## (V_O + H) near the interface of β-Ga2O3(-201) with overlying amorphous SiO2, 1.0 Å into the β-Ga2O3 from interface 1
HSE06 results
remark: one site in one model; a nearby site is lower; a lower state of another sort isn't counted; the passivant doesn't stay bonded at the defect; includes a wider rearrangement of the stack; its depth differs with its charge; not checked against measurements
binding energy (positive if bound) relative to interstitial H 5.2 Å into the β-Ga2O3 (Fermi level at the VBM of β-Ga2O3): 1.09 eV
binding energy (positive if bound) relative to interstitial H 5.2 Å into the β-Ga2O3 (Fermi level at mid-gap of β-Ga2O3): 1.09 eV